Calculated properties

| compound | space group | case | method | calculated electronic band gap [eV] |
|---|---|---|---|---|
| InGaAl2N4 | Cm | +1.2% uniaxial strain along [010] | DFT (LDA) | 2.0 |
| Ta2WMoP4 | Pmm2 | -0.5% uniaxial strain along [100] | DFT-r2SCAN | 0.0 |
| trigonal MgBe2P2 | P-3m1 | - | HSE06@PBE | 1.3 |
| GeSi7 | Pmm2 | - | GW (G₀W₀@PBE) | 1.0 |